Simulation summary

compound	symmetry	method	result
Ag2SbTe	#38	r²SCAN	wavelength of the reflectance dip 550 nm; R at the reflectance dip 49 %
MnPt3Zn	C2/c	r²SCAN	cell volume per atom 14.7 A^3/atom